{"compound": "In2AlP3", "space_group": "P-3m1, #164", "system": "neutral vacancy on the phosphorus sublattice (VP) (next to 6 In), 24 atoms/cell", "method": "PBE", "average outward relaxation of the first-neighbor shell around the defect [Å]": 0.099, "max. displacement of host atoms [Å]": 0.099}
{"compound": "Ga5AlP2As4", "space_group": "R3, #146", "system": "neutral vacancy on the phosphorus sublattice (VP) (next to 4 Ga), 24 atoms/cell", "method": "PBEsol", "average outward relaxation of the first-neighbor shell around the defect [Å]": -0.239, "max. displacement of host atoms [Å]": 0.466}
{"compound": "SrBaF4", "space_group": "P4/mmm", "system": "neutral Sr-on-Ba antisite, 24-atom cell", "method": "PBEsol", "average outward relaxation of the first-neighbor shell around the defect [Å]": -0.087, "max. displacement of host atoms [Å]": 0.088}
{"compound": "Mo2S3Se", "space_group": "P3m1", "system": "neutral Se vacancy, 24-atom cell", "method": "PBE+D3(BJ)", "average outward relaxation of the first-neighbor shell around the defect [Å]": -0.045, "max. displacement of host atoms [Å]": 0.056}
{"compound": "MoTaS4", "space_group": "P-6m2, #187", "system": "neutral vacancy on the molybdenum sublattice (VMo), 24 atoms/cell", "method": "PBE+D3(BJ)", "average outward relaxation of the first-neighbor shell around the defect [Å]": 0.039, "max. displacement of host atoms [Å]": 0.057}
{"compound": "NaLiS2", "space_group": "P3m1, #156", "system": "neutral vacancy on the lithium sublattice (VLi) (site 3 of 4), 48 atoms/cell", "method": "PBE", "average outward relaxation of the first-neighbor shell around the defect [Å]": 0.129, "max. displacement of host atoms [Å]": 0.159}
{"compound": "SnGeSi4N8", "space_group": "Pm, #6", "system": "neutral antisite nitrogen on the silicon sublattice (NSi) (site 4 of 4), 28 atoms/cell", "method": "PBE", "average outward relaxation of the first-neighbor shell around the defect [Å]": -0.116, "max. displacement of host atoms [Å]": 0.675}
{"compound": "IrCo", "space_group": "R-3m, #166", "system": "neutral antisite cobalt on the iridium sublattice (CoIr), -1.5% biaxial strain in the (0001) plane (cubic {111}), 32-atom supercell", "method": "PBE", "remark": "not the ground state", "average outward relaxation of the first-neighbor shell around the defect [Å]": -0.029, "max. displacement of host atoms [Å]": 0.034}
{"compound": "BiSbAs2O10", "space_group": "P-1", "system": "neutral Sb-on-As antisite, 28-atom cell", "method": "PBE", "average outward relaxation of the first-neighbor shell around the defect [Å]": 0.164, "max. displacement of host atoms [Å]": 0.190}
{"compound": "KLaC4", "space_group": "C2, #5", "system": "neutral vacancy on the lanthanum sublattice (VLa), 24 atoms/cell", "method": "PBEsol", "average outward relaxation of the first-neighbor shell around the defect [Å]": 0.024, "max. displacement of host atoms [Å]": 1.268}
{"compound": "Mn3Si", "space_group": "Fm-3m", "system": "neutral Si-on-Mn antisite (next to 8 Mn), 32-atom cell", "method": "PBE", "remark": "doubtful", "average outward relaxation of the first-neighbor shell around the defect [Å]": -0.028, "max. displacement of host atoms [Å]": 0.032}
{"compound": "YAl2Ge2", "space_group": "P-3m1", "system": "neutral Al vacancy, 30-atom cell", "method": "PBEsol", "average outward relaxation of the first-neighbor shell around the defect [Å]": -0.008, "max. displacement of host atoms [Å]": 0.161}
{"compound": "Mg2SnSiN4", "space_group": "C2, #5", "system": "neutral antisite magnesium on the silicon sublattice (MgSi), 32 atoms/cell", "method": "PBEsol", "average outward relaxation of the first-neighbor shell around the defect [Å]": 0.261, "max. displacement of host atoms [Å]": 0.318}
{"compound": "ZrMoN2", "space_group": "P3m1, #156", "system": "neutral vacancy on the molybdenum sublattice (VMo), -0.5% biaxial strain in the (0001) plane of the ordered structure, 36-atom supercell", "method": "PBEsol", "average outward relaxation of the first-neighbor shell around the defect [Å]": 0.127, "max. displacement of host atoms [Å]": 0.147}
{"compound": "Sc7AlN8", "space_group": "C2/m, #12", "system": "neutral vacancy on the scandium sublattice (VSc) (site 1 of 4), 32 atoms/cell", "method": "PBEsol", "average outward relaxation of the first-neighbor shell around the defect [Å]": 0.121, "max. displacement of host atoms [Å]": 0.158}
{"compound": "TaNbC2", "space_group": "P-6m2, #187", "system": "neutral antisite niobium on the tantalum sublattice (NbTa), 32 atoms/cell", "method": "PBEsol", "average outward relaxation of the first-neighbor shell around the defect [Å]": 0.011, "max. displacement of host atoms [Å]": 0.013}
{"compound": "boron nitride", "space_group": "P-6m2, #187", "system": "neutral vacancy on the boron sublattice (VB) (site 2 of 2), 36 atoms/cell", "method": "rev-vdW-DF2", "average outward relaxation of the first-neighbor shell around the defect [Å]": 0.086, "max. displacement of host atoms [Å]": 0.086}
{"compound": "Sr2Co2O5", "space_group": "P4/mmm", "system": "neutral Co vacancy (14-fold site), 36-atom cell", "method": "PBE", "average outward relaxation of the first-neighbor shell around the defect [Å]": 0.188, "max. displacement of host atoms [Å]": 0.188}
{"compound": "TaMoN2", "space_group": "P-6m2, #187", "system": "neutral antisite molybdenum on the tantalum sublattice (MoTa), 36 atoms/cell", "method": "PBEsol", "average outward relaxation of the first-neighbor shell around the defect [Å]": 0.010, "max. displacement of host atoms [Å]": 0.016}
{"compound": "GeSi3O8", "space_group": "Cmmm, #65", "system": "neutral vacancy on the oxygen sublattice (VO) (site 1 of 3), 24 atoms/cell", "method": "r2SCAN", "average outward relaxation of the first-neighbor shell around the defect [Å]": -0.062, "max. displacement of host atoms [Å]": 0.401}
{"compound": "AlInN2", "space_group": "R3m, #160", "system": "neutral vacancy on the indium sublattice (VIn), 28 atoms/cell", "method": "r2SCAN", "average outward relaxation of the first-neighbor shell around the defect [Å]": 0.035, "max. displacement of host atoms [Å]": 0.196}
{"compound": "GaBSb2", "space_group": "P3m1", "system": "neutral Ga-on-Sb antisite (next to 4 B), 32-atom cell", "method": "r2SCAN", "average outward relaxation of the first-neighbor shell around the defect [Å]": -0.088, "max. displacement of host atoms [Å]": 0.095}
{"compound": "Eu2AgCuP2", "space_group": "P-6m2, #187", "system": "neutral vacancy on the copper sublattice (VCu), 24 atoms/cell", "method": "PBEsol", "average outward relaxation of the first-neighbor shell around the defect [Å]": 0.067, "max. displacement of host atoms [Å]": 0.077}
{"compound": "Cd2ZnS2Se", "space_group": "P3m1, #156", "system": "neutral vacancy on the selenium sublattice (VSe) (site 2 of 2), 36 atoms/cell", "method": "PBEsol", "average outward relaxation of the first-neighbor shell around the defect [Å]": -0.384, "max. displacement of host atoms [Å]": 0.604}